cesium magnesium bromide (CsMgBr3) in P63/mmc, hexagonal, in the CsCdBr3 lattice by DFT (LDA) -> electron effective mass m* 0.29 m₀
strontium titanium tin oxide (Sr2TiSnO6) in Fm-3m, cubic, -1% (001) biaxial strain by DFT-PBEsol (remark: doubtful) -> electron effective mass m* 2.92 m₀
Ge3Zr2TiO9 in Amm2, orthorhombic by DFT-PBEsol (remark: doubtful) -> electron effective mass m* 0.63 m₀
ordered NaTa0.5Nb0.5O3 in P4/mmm, tetragonal, -3% [100] uniaxial strain by DFT-PBEsol (remark: doubtful) -> electron effective mass m* 0.39 m₀